Compound	Space group	System	Functional	Remark	Result
cubic Mo	Im-3m	free-standing 0.67 nm thick (110) film, 3 atomic layers thick, top surface covered by an ordered nitrogen overlayer at 7.1 atoms nm⁻²	RPBE on rescaled r2SCAN geometries	-	density of states at the Fermi level (per atom of the conductor) 0.761 states/(eV atom)
cubic AlRu	Pm-3m	free-standing 1.48 nm thick (110) film, number of atomic layers N = 7	RPBE on rescaled r2SCAN geometries	functionals differ widely on its moments	density of states at the Fermi level 0.862 states/(eV atom)
Os	P63/mmc	free-standing 4.97 nm thick (0001) film, 23 atomic layers	PBEsol on rescaled r2SCAN geometries	-	density of states at the Fermi level 0.675 states/(eV atom)
cubic Ta	Im-3m	randomly placed interstitial N atoms, 3.0 defects per 100 lattice sites	LDA on PBEsol geometries	-	density of states at the Fermi level 1.1 states/(eV atom)
non-crystalline NiSi₂	-	from a melt-quench simulation	r2SCAN on PBEsol geometries	a learned potential made the glass	density of states at the Fermi level 0.31 states/(eV atom); energy above the Fm-3m crystal 0.273 eV/atom
NiSi	Pnma	free-standing 0.77 nm thick (100) film, 12 atomic layers, both faces Si-terminated and cut 0.87 Å above the next Ni layer	RPBE on rescaled r2SCAN geometries	-	density of states at the Fermi level 0.510 states/(eV atom)
hexagonal TaN	P-6m2	free-standing 0.57 nm diameter [10-10] nanowire, 12 atoms per unit cell, composition Ta₆N₆	r²SCAN	magnetic here, unlike the bulk, perhaps spuriously; not relaxed again in its lowest spin state; another spin state competes	density of states at the Fermi level (broadened, with the Fermi level inside its gap) 0.0375 states/(eV atom)
cubic CoSi₂	Fm-3m	free-standing 1.32 nm diameter [110] nanowire, 41 atoms per unit cell, composition Co₁₄Si₂₇	RPBE on rescaled r2SCAN geometries	functionals differ widely on its moments; its moments gain little, and may vanish with more k-points	density of states at the Fermi level 0.482 states/(eV atom)
amorphous Ta30Si45N25	-	melt-quenched	r2SCAN on PBEsol geometries	a learned potential made the glass	density of states at the Fermi level 0.31 states/(eV atom)
cubic Al	Fm-3m	free-standing 0.95 nm diameter [111] nanowire, 31-atom repeat unit	RPBE on rescaled r2SCAN geometries	-	density of states at the Fermi level 0.854 states/(eV atom)
Ir	Fm-3m	free-standing 1.16 nm thick (100) film, 6 atomic layers	RPBE on rescaled r2SCAN geometries	-	density of states at the Fermi level 1.06 states/(eV atom)
tetragonal Al₂Cu	I4/mcm	free-standing 1.84 nm thick (110) film, 17-layer slab, Al-terminated on both sides, outermost Al–Al interlayer spacing 1.35 Å before relaxation, ordered O adlayer on the top surface at 4.9 atoms/nm²	PBEsol on rescaled r2SCAN geometries	-	density of states at the Fermi level (per atom of the conductor) 0.342 states/(eV atom)
V3Si	Pm-3n	antisite disorder, long-range order parameter 0.75, where 1 is ordered and 0 random	LDA on PBEsol geometries	-	density of states at the Fermi level 1.0 states/(eV atom); energy above the perfect crystal 0.085 eV/atom
hexagonal Ru	P6₃/mmc	free-standing 0.7 nm thick (10-10) film, 6 atomic planes, Ru termination top and bottom with bulk-truncated d12 = 0.78 Å, ordered N adsorption on the top side, coverage 8.7 atoms/nm²	r²SCAN	magnetic here, unlike the bulk, perhaps spuriously; functionals differ widely on its moments	density of states at the Fermi level (per atom of the conductor) 0.997 states/(eV atom)
cubic ScAl₃	Pm-3m	randomly placed interstitial C atoms, 12.0 defects per 100 lattice sites	LDA on PBEsol geometries	-	density of states at the Fermi level 0.36 states/(eV atom)
non-crystalline CaSi₂	-	from a melt-quench simulation	LDA on PBEsol geometries	a learned potential made the glass	density of states at the Fermi level 0.25 states/(eV atom); energy above the R-3m crystal 0.174 eV/atom
cubic Al₂Au	Fm-3m	randomly placed Au atoms on Al sites, c = 5.8/100 per lattice site, or 9% relative to Al sites only	GGA-PBEsol	-	density of states at the Fermi level 0.32 states/(eV atom)
orthorhombic TiSi₂	Fddd	randomly placed Ge atoms on Si sites, c = 6.2/100 per lattice site, or 9% relative to Si sites only	GGA-PBEsol	-	density of states at the Fermi level 0.38 states/(eV atom)
hexagonal Pd₂Si	P-62m	randomly placed Pd vacancies, c = 3.2/100 per lattice site, or 5% relative to Pd sites only	LDA on PBEsol geometries	-	density of states at the Fermi level 0.20 states/(eV atom)
hexagonal Co	P6₃/mmc	free-standing 0.64 nm thick (10-10) film, 6-atomic-layer slab, Co-terminated on both sides with an unrelaxed first interlayer spacing of 0.71 Å	RPBE on rescaled PBEsol geometries	-	density of states at the Fermi level 0.923 states/(eV atom)
non-crystalline VSi₂	-	from a melt-quench simulation	r2SCAN on PBEsol geometries	not fully relaxed; a learned potential made the glass	density of states at the Fermi level 0.54 states/(eV atom); energy above the P6222 crystal 0.380 eV/atom
NbP	I41md	free-standing 1.09 nm thick (112) film, 10 atomic layers, unlike faces with the top one Nb-terminated	PBEsol + non-self-consistent spin-orbit coupling on rescaled r2SCAN geometries	functionals differ widely on its moments	density of states at the Fermi level 0.428 states/(eV atom)
cubic CoSi	P2₁3	free-standing 0.66 nm thick (100) film, 12 atomic planes, top and bottom both Co/Si-terminated, each 0.87 Å from the next Co/Si layer inward as cut, ordered overlayer of 5.2 O adatoms per nm² on the upper surface	RPBE on rescaled r2SCAN geometries	-	density of states at the Fermi level (per atom of the conductor) 0.362 states/(eV atom)
cubic AlNi	Pm-3m	free-standing 1.29 nm thick (100) film, 9-layer slab, Al-terminated on both sides	PBEsol on rescaled r2SCAN geometries	-	density of states at the Fermi level 0.481 states/(eV atom)
orthorhombic PdSi	Pnma	randomly placed Pd vacancies, c = 6.2/100 per lattice site, or 12% relative to Pd sites only	GGA-PBEsol	a cell changed shape, which a film might not allow	density of states at the Fermi level 0.28 states/(eV atom)
cubic AlRh	Pm-3m	randomly placed Cu atoms on Al sites, c = 11.8/100 per lattice site, or 24% relative to Al sites only	LDA on PBEsol geometries	-	density of states at the Fermi level 0.33 states/(eV atom)
non-crystalline Cu₆₅Al₃₅	-	from a melt-quench simulation	r2SCAN on PBEsol geometries	one sample is partly crystalline; a learned potential made the glass	density of states at the Fermi level 0.22 states/(eV atom)
amorphous Ru35Al65	-	melt-quenched	GGA-PBEsol	one sample is partly crystalline; a learned potential made the glass	density of states at the Fermi level 0.38 states/(eV atom)
non-crystalline W₄₅B₃₀N₂₅	-	from a melt-quench simulation	GGA-PBEsol	some light atoms bonded to each other; a learned potential made the glass	density of states at the Fermi level 0.34 states/(eV atom)
TiN	Fm-3m	free-standing 0.83 nm diameter [100] nanowire, 24 atoms per repeat, as Ti12N12	PBEsol on rescaled r2SCAN geometries	-	density of states at the Fermi level 0.349 states/(eV atom)
RhSi	Pnma	randomly placed Rh vacancies, 12.0 per 100 lattice sites, or 24% of the Rh sites	r2SCAN on PBEsol geometries	-	density of states at the Fermi level 0.30 states/(eV atom)
Ni2Si	Pnma	randomly placed Ni vacancies, 12.0 per 100 lattice sites, or 18% of the Ni sites	GGA-PBEsol	-	density of states at the Fermi level 0.45 states/(eV atom)